At the r2SCAN level, Zr4IrAg (P4/mmm) (remark: metallic, and in good metals electrons carry most of the heat) shows a bulk over shear modulus of 2.72, a longitudinal sound speed of 4.58 km/s, a transverse sound speed of 2.28 km/s, a mean sound speed of 2.56 km/s, a Debye temperature of 278 K and a minimum lattice thermal conductivity of 0.68 W/(m K).
According to r2SCAN, potassium barium phosphate (Pnma, #62) has a bulk over shear modulus of 1.97, a longitudinal sound speed of 4.98 km/s, a transverse sound speed of 2.74 km/s, a mean sound speed of 3.06 km/s, a Debye temperature of 364 K and a minimum lattice thermal conductivity of 0.93 W/(m K).
At the r2SCAN+U level, Ca₂Fe₂Si₅O₁₄(OH) (P1̄, #2) shows a bulk over shear modulus of 1.87, a longitudinal sound speed of 7.16 km/s, a transverse sound speed of 4.00 km/s, a mean sound speed of 4.46 km/s, a Debye temperature of 592 K and a minimum lattice thermal conductivity of 1.7 W/(m K).
According to r2SCAN, Ba₂Au₃P (Pmm2, #25) (remark: metallic, and in good metals electrons carry most of the heat) has a bulk over shear modulus of 2.43, a longitudinal sound speed of 3.13 km/s, a transverse sound speed of 1.61 km/s, a mean sound speed of 1.80 km/s, a Debye temperature of 178 K and a minimum lattice thermal conductivity of 0.39 W/(m K).
At the r2SCAN level, Eu₂PdH₄ (Pnma, #62) shows a bulk over shear modulus of 1.90, a longitudinal sound speed of 3.59 km/s, a transverse sound speed of 2.00 km/s, a mean sound speed of 2.23 km/s, a Debye temperature of 278 K and a minimum lattice thermal conductivity of 0.74 W/(m K).
According to r2SCAN, HfCrAl₄ (Pmma, #51) (remark: metallic, and in good metals electrons carry most of the heat) has a bulk over shear modulus of 1.87, a longitudinal sound speed of 5.61 km/s, a transverse sound speed of 3.13 km/s, a mean sound speed of 3.49 km/s, a Debye temperature of 407 K and a minimum lattice thermal conductivity of 1.0 W/(m K).
According to r2SCAN, Ba₃Zn₂Sn₂ (C2/m, #12) (remark: metallic, and in good metals electrons carry most of the heat) has a bulk over shear modulus of 2.18, a longitudinal sound speed of 2.97 km/s, a transverse sound speed of 1.58 km/s, a mean sound speed of 1.77 km/s, a Debye temperature of 161 K and a minimum lattice thermal conductivity of 0.32 W/(m K).
According to r2SCAN, SrScCu₁₀ (Pmmm, #47) (remark: metallic, and in good metals electrons carry most of the heat) has a bulk over shear modulus of 2.55, a longitudinal sound speed of 4.77 km/s, a transverse sound speed of 2.42 km/s, a mean sound speed of 2.71 km/s, a Debye temperature of 330 K and a minimum lattice thermal conductivity of 0.89 W/(m K).
According to r2SCAN, Hf₄InC₂P (P6̄m2, #187) (remark: metallic, and in good metals electrons carry most of the heat) has a bulk over shear modulus of 1.44, a longitudinal sound speed of 5.20 km/s, a transverse sound speed of 3.12 km/s, a mean sound speed of 3.46 km/s, a Debye temperature of 405 K and a minimum lattice thermal conductivity of 0.99 W/(m K).
At the r2SCAN level, TiMoSn (I4/mmm) (remark: metallic, and in good metals electrons carry most of the heat) shows a bulk over shear modulus of 2.88, a longitudinal sound speed of 4.93 km/s, a transverse sound speed of 2.40 km/s, a mean sound speed of 2.70 km/s, a Debye temperature of 301 K and a minimum lattice thermal conductivity of 0.76 W/(m K).
According to r2SCAN, Ca₂Ru₂B₂C (C2/m, #12) (remark: metallic, and in good metals electrons carry most of the heat) has a bulk over shear modulus of 1.85, a longitudinal sound speed of 5.60 km/s, a transverse sound speed of 3.14 km/s, a mean sound speed of 3.49 km/s, a Debye temperature of 415 K and a minimum lattice thermal conductivity of 1.1 W/(m K).
At the r2SCAN level, AgAuTa₂S₄ (P3̄m1, #164) (remark: metallic, and in good metals electrons carry most of the heat) shows a bulk over shear modulus of 2.74, a longitudinal sound speed of 4.32 km/s, a transverse sound speed of 2.14 km/s, a mean sound speed of 2.40 km/s, a Debye temperature of 269 K and a minimum lattice thermal conductivity of 0.68 W/(m K).
According to r2SCAN, Y₂HfIr₃ (P4/mmm, #123) (remark: metallic, and in good metals electrons carry most of the heat) has a bulk over shear modulus of 2.87, a longitudinal sound speed of 4.14 km/s, a transverse sound speed of 2.02 km/s, a mean sound speed of 2.27 km/s, a Debye temperature of 252 K and a minimum lattice thermal conductivity of 0.64 W/(m K).
According to r2SCAN+rVV10, Ba₈PtN₂ (C2/m, #12) (remark: metallic, and in good metals electrons carry most of the heat) has a bulk over shear modulus of 2.15, a longitudinal sound speed of 1.81 km/s, a transverse sound speed of 0.97 km/s, a mean sound speed of 1.08 km/s, a Debye temperature of 87 K and a minimum lattice thermal conductivity of 0.15 W/(m K).
According to r2SCAN+rVV10, CuAu₂AlTe₄ (I4̄2m, #121) (remark: metallic, and in good metals electrons carry most of the heat) has a bulk over shear modulus of 4.70, a longitudinal sound speed of 3.30 km/s, a transverse sound speed of 1.34 km/s, a mean sound speed of 1.52 km/s, a Debye temperature of 149 K and a minimum lattice thermal conductivity of 0.36 W/(m K).
At the r2SCAN+U level, ferrous fluoride (C2/m, #12) shows a bulk over shear modulus of 2.88, a longitudinal sound speed of 4.37 km/s, a transverse sound speed of 2.13 km/s, a mean sound speed of 2.39 km/s, a Debye temperature of 305 K and a minimum lattice thermal conductivity of 0.88 W/(m K). As measured, FeF2 (P42/mnm) has a Debye temperature of 298 K (powder, bulk sample, from Mössbauer data, Mössbauer spectroscopy).